DFT results

reaction 3 MoBr4(g) + SiHCl3(g) + 11/2 H2(g) → Mo3Si(s) + 3/2 Br2(g) + 9 HBr(g) + 3 HCl(g) by ωB97M(2) with measured sublimation enthalpies and rev-vdW-DF2's formation energy of the solid (remark: the same calculation in ωB97M-V missed its lab check) => reaction enthalpy at 298 K 3.05 eV